Simulation summary

1. trigonal BiAlV2O8 in P-3m1, trigonal: r²SCAN with spin–orbit coupling valence-band spin-splitting energy 0.00 meV, VB spin-splitting coefficient α 0.00 eV Å, SOC-induced conduction-band spin splitting 0.00 meV, coefficient α of the linear-in-k spin splitting in the conduction band 0.00 eV Å
2. rhombohedral Co3RhS6 in R-3, rhombohedral: r²SCAN with spin–orbit coupling valence-band spin-splitting energy 0.00 meV, VB spin-splitting coefficient α 0.00 eV Å, SOC-induced conduction-band spin splitting 0.00 meV, coefficient α of the linear-in-k spin splitting in the conduction band 0.00 eV Å
3. monoclinic Li2CaCeTe4 in P2/m, monoclinic: r²SCAN with spin–orbit coupling valence-band spin-splitting energy 0.00 meV, VB spin-splitting coefficient α 0.00 eV Å, SOC-induced conduction-band spin splitting 0.00 meV, coefficient α of the linear-in-k spin splitting in the conduction band 0.00 eV Å
4. BaAuScTe3 in P21/m: r²SCAN with spin–orbit coupling valence-band spin-splitting energy 0.00 meV, VB spin-splitting coefficient α 0.00 eV Å, SOC-induced conduction-band spin splitting 0.00 meV, coefficient α of the linear-in-k spin splitting in the conduction band 0.00 eV Å
5. trigonal AgMgIrF6 in P-31c, trigonal: r²SCAN with spin–orbit coupling valence-band spin-splitting energy 0.00 meV, VB spin-splitting coefficient α 0.00 eV Å, SOC-induced conduction-band spin splitting 0.00 meV, coefficient α of the linear-in-k spin splitting in the conduction band 0.00 eV Å
6. tetragonal CaMgF4 in P4/nbm, tetragonal: r²SCAN with spin–orbit coupling valence-band spin-splitting energy 0.00 meV, VB spin-splitting coefficient α 0.00 eV Å, SOC-induced conduction-band spin splitting 0.00 meV, coefficient α of the linear-in-k spin splitting in the conduction band 0.00 eV Å
7. triclinic C13H21NaO4 in P1, triclinic: r²SCAN with spin–orbit coupling valence-band spin-splitting energy 0.00 meV, SOC-induced conduction-band spin splitting 0.00 meV
8. PbSO3 in Pnma: r²SCAN with spin–orbit coupling valence-band spin-splitting energy 0.00 meV, VB spin-splitting coefficient α 0.00 eV Å, SOC-induced conduction-band spin splitting 0.00 meV, coefficient α of the linear-in-k spin splitting in the conduction band 0.00 eV Å
9. LaYPdSe3 in P21/m: r²SCAN with spin–orbit coupling valence-band spin-splitting energy 0.00 meV, VB spin-splitting coefficient α 0.00 eV Å, SOC-induced conduction-band spin splitting 0.00 meV, coefficient α of the linear-in-k spin splitting in the conduction band 0.00 eV Å
10. tetragonal TlAgMgF6 in P42nm, tetragonal: r²SCAN with spin–orbit coupling valence-band spin-splitting energy 9 meV, VB spin-splitting coefficient α 0.12 eV Å, SOC-induced conduction-band spin splitting 0.00 meV
11. monoclinic C8H4N2S2 in P21/c, monoclinic: r²SCAN with spin–orbit coupling valence-band spin-splitting energy 0.00 meV, VB spin-splitting coefficient α 0.00 eV Å, SOC-induced conduction-band spin splitting 0.00 meV, coefficient α of the linear-in-k spin splitting in the conduction band 0.00 eV Å
12. NaCuC2 in P4/mmm: r²SCAN with spin–orbit coupling valence-band spin-splitting energy 0.00 meV, VB spin-splitting coefficient α 0.00 eV Å, SOC-induced conduction-band spin splitting 0.00 meV, coefficient α of the linear-in-k spin splitting in the conduction band 0.00 eV Å
13. triclinic Y2MoO3(SeO3)3 in P-1, triclinic: r²SCAN with spin–orbit coupling valence-band spin-splitting energy 0.00 meV, VB spin-splitting coefficient α 0.00 eV Å, SOC-induced conduction-band spin splitting 0.00 meV, coefficient α of the linear-in-k spin splitting in the conduction band 0.00 eV Å
14. triclinic CaZn2(AsO4)2 in P-1, triclinic: r²SCAN with spin–orbit coupling valence-band spin-splitting energy 0.00 meV, VB spin-splitting coefficient α 0.00 eV Å, SOC-induced conduction-band spin splitting 0.00 meV, coefficient α of the linear-in-k spin splitting in the conduction band 0.00 eV Å
15. C6H14MgN8O14 in P-1: r²SCAN with spin–orbit coupling valence-band spin-splitting energy 0.00 meV, VB spin-splitting coefficient α 0.00 eV Å, SOC-induced conduction-band spin splitting 0.00 meV, coefficient α of the linear-in-k spin splitting in the conduction band 0.00 eV Å
16. tetragonal YBiCu2O2Se2 in P4mm, tetragonal: r²SCAN with spin–orbit coupling valence-band spin-splitting energy 0.00 meV, SOC-induced conduction-band spin splitting 42 meV, coefficient α of the linear-in-k spin splitting in the conduction band 0.90 eV Å
17. Sr2NbN3 in C2/c: r²SCAN with spin–orbit coupling valence-band spin-splitting energy 0.00 meV, VB spin-splitting coefficient α 0.00 eV Å, SOC-induced conduction-band spin splitting 0.00 meV, coefficient α of the linear-in-k spin splitting in the conduction band 0.00 eV Å
18. monoclinic (H3O)2SO4·6H2O in Cc, monoclinic: r²SCAN with spin–orbit coupling valence-band spin-splitting energy 1 meV, SOC-induced conduction-band spin splitting 0.00 meV
19. triclinic (NO)(IF5)(NO3) in P-1, triclinic: r²SCAN with spin–orbit coupling valence-band spin-splitting energy 0.00 meV, VB spin-splitting coefficient α 0.00 eV Å, SOC-induced conduction-band spin splitting 0.00 meV, coefficient α of the linear-in-k spin splitting in the conduction band 0.00 eV Å
20. orthorhombic Na2CdTiF8 in Cmmm, orthorhombic: r²SCAN with spin–orbit coupling valence-band spin-splitting energy 0.00 meV, VB spin-splitting coefficient α 0.00 eV Å, SOC-induced conduction-band spin splitting 0.00 meV, coefficient α of the linear-in-k spin splitting in the conduction band 0.00 eV Å
21. monoclinic Ba5Ge2N6 in C2/c, monoclinic: r²SCAN with spin–orbit coupling valence-band spin-splitting energy 0.00 meV, VB spin-splitting coefficient α 0.00 eV Å, SOC-induced conduction-band spin splitting 0.00 meV, coefficient α of the linear-in-k spin splitting in the conduction band 0.00 eV Å
22. monoclinic PtS2Cl8 in P21/c, monoclinic: r²SCAN with spin–orbit coupling valence-band spin-splitting energy 0.00 meV, VB spin-splitting coefficient α 0.00 eV Å, SOC-induced conduction-band spin splitting 0.00 meV, coefficient α of the linear-in-k spin splitting in the conduction band 0.00 eV Å
23. monoclinic Na2CeSb2S6 in C2/m, monoclinic: r²SCAN with spin–orbit coupling valence-band spin-splitting energy 0.00 meV, VB spin-splitting coefficient α 0.00 eV Å, SOC-induced conduction-band spin splitting 0.00 meV, coefficient α of the linear-in-k spin splitting in the conduction band 0.00 eV Å
24. monoclinic K2NaAgF4 in P2/m, monoclinic: r²SCAN with spin–orbit coupling valence-band spin-splitting energy 0.00 meV, VB spin-splitting coefficient α 0.00 eV Å, SOC-induced conduction-band spin splitting 0.00 meV, coefficient α of the linear-in-k spin splitting in the conduction band 0.00 eV Å